{"formula": "RhPb2", "sg": "Fm-3m", "xc": "LDA", "C44 [GPa]": 21.81, "Poisson's ratio (Voigt–Reuss–Hill average)": 0.372, "polycrystalline longitudinal sound velocity [km s⁻¹]": 3.303, "shear sound speed (polycrystalline) [km s⁻¹]": 1.492, "ΘD (elastic) [K]": 175.1}
{"formula": "RhPt₅Ag₄", "sg": "P4/mmm, #123", "xc": "MACE-MPA-0 (machine-learned potential)", "C44 [GPa]": 57.39, "Poisson's ratio (Voigt–Reuss–Hill average)": 0.346, "polycrystalline longitudinal sound velocity [km s⁻¹]": 3.802, "shear sound speed (polycrystalline) [km s⁻¹]": 1.847, "ΘD (elastic) [K]": 244.0}
{"formula": "ZrTaTi₂V₂Ru₂", "sg": "P4̄m2, #115", "xc": "PET-OMat-S (machine-learned potential)", "C44 [GPa]": 51.47, "maximum phonon frequency at Γ (simulation cell) [1/cm]": 240.4, "Poisson's ratio (Voigt–Reuss–Hill average)": 0.330, "polycrystalline longitudinal sound velocity [km s⁻¹]": 5.075, "shear sound speed (polycrystalline) [km s⁻¹]": 2.555, "ΘD (elastic) [K]": 338.4}
{"formula": "Pb6GeSi5", "sg": "P3m1", "xc": "PET-MAD-S 1.6 (machine-learned potential)", "C44 [GPa]": 15.93, "Poisson's ratio (Voigt–Reuss–Hill average)": 0.331, "polycrystalline longitudinal sound velocity [km s⁻¹]": 3.241, "shear sound speed (polycrystalline) [km s⁻¹]": 1.627, "ΘD (elastic) [K]": 174.2}